Calculated properties

At the r²SCAN+rVV10 level, a shorted capacitor of wurtzite GaN (0001) between C-ended TaC(111) electrodes (8 cation planes thick, rock-salt TaC strained to fit the film, single domain, at the interface that the polarization points toward) (remark: not checked against measurements; an interface reacted) shows an areal density of Ga(film)–C(electrode) contacts of 11.4 per nm², a smallest interatomic separation between film-side Ga and electrode-side C of 2.01 angstrom and a mean interfacial bond length between film Ga and electrode C of 2.01 angstrom.